{"compound": "a-InGaZnO (In:Ga:Zn = 4:1:1)", "system": "O atom (neighbours Ga at 1.79 Å (which has 3 O), Zn at 1.90 Å (4 O), In at 2.08 Å (6 O); 3.0 Å from the defect) at an O vacancy (charge +1; the missing O was bonded to 1 In, 1 Ga and 2 Zn; nearest metals Ga at 1.8 Å, In at 2.3 Å, Zn at 2.3 Å, Zn at 2.5 Å and Zn at 3.4 Å)", "method": "r2SCAN", "remark": "a learned potential made the glass; it may ionize in a larger cell; this form is never the stable one in HSE06", "spin-up minus spin-down s-electron count in the atomic PAW sphere [electrons]": 0.006, "p contribution to the atom's net spin in its projector augmented-wave (PAW) sphere [electrons]": 0.042}
{"compound": "clean Ru(0001) surface", "system": "Cl atom (bonded to 3 Ru of the surface) of reacted BCl3 (split into BCl2 (on Ru) and Cl (on Ru)), θ = 0.99 nm⁻²", "method": "RPBE ΔSCF on r2SCAN+rVV10 geometries", "remark": "its lab check passed, but had no case like this; other products may be lower", "E_B(Cl 2p3/2) (E_F = 0, calibrated to one experimental line) [eV]": 198.88}